Calculated properties

Cu<sub>2</sub>Al<sub>3</sub> (P-3m1, No. 164), neutral Cu vacancy, in the aluminum-rich limit, using a cell of 30 atoms | RPBE (remark: doubtful: it includes the strain energy of another functional's geometry) | defect formation energy: 0.14 eV
ordered Si<sub>0.5</sub>Ge<sub>0.5</sub> (P6<sub>3</sub>mc, No. 186), neutral Ge vacancy (site 2 of 2), in the silicon-rich limit, using a cell of 32 atoms | DFT (r2SCAN) | defect formation energy: 2.85 eV
ordered ZnSe<sub>0.25</sub>S<sub>0.75</sub> (P-43m, No. 215), neutral S vacancy, 32-atom cell, chemical potentials of the pure elements | MACE-MPA-0 (machine-learned potential) | defect formation energy: 3.93 eV
SnBiSbSe<sub>4</sub> (R3m, No. 160), neutral Bi vacancy, 28-atom cell, chemical potentials of the pure elements | DFT (LDA) | defect formation energy: 1.97 eV
TiCoNi2Si2 (Pmc21), neutral Co vacancy, 24-atom cell, from the pure elements | DFT (r2SCAN) (remark: doubtful: it includes the strain energy of another functional's geometry) | defect formation energy: 1.24 eV
Cu<sub>2</sub>InAlO<sub>4</sub> (R-3m, No. 166), neutral O vacancy (next to 1 Cu), 32-atom cell, chemical potentials of the pure elements | vdW-DF-cx (remark: doubtful: it includes the strain energy of another functional's geometry) | defect formation energy: 3.58 eV
ZrMoSi (Fmmm, No. 69), neutral Mo vacancy, 24-atom cell, chemical potentials of the pure elements | DFT (LDA) (remark: doubtful: it includes the strain energy of another functional's geometry) | defect formation energy: 3.20 eV
lacunar spinel GaTa<sub>4</sub>Se<sub>8</sub>, neutral Ga on the Se site (3-fold site), 26-atom cell, chemical potentials of the pure elements | DFT-PBE (remark: doubtful: it includes the strain energy of another functional's geometry) | defect formation energy: 2.68 eV